Calculated properties

Crystal; Symmetry; Method; Remark; Rate of change of the band gap with pressure [meV/GPa]; Calculated band-gap deformation potential dE_g/d ln V [eV]; Calculated a_V (lowest direct gap) [eV]; Bulk modulus (K) [GPa]
C9H10N3O9Sm; P-1, No. 2; r2SCAN+rVV10; 4f levels left out; -78.3; 1.60; 1.63; 20.5